| Compound | System | Theory | Remark | Change in the ideal tensile strength from the perfect crystal's (that being pulled the same way in its smallest cell) [%] |
|---|---|---|---|---|
| Σ9 (114)[1-10] symmetric tilt grain boundary in bcc Mo | pulled along its normal at 0 K with the lateral lattice held, 36-site bicrystal 4.5 Å across at its narrowest with boundaries 14 Å apart | PBEsol | not checked against measurements | -30.0 |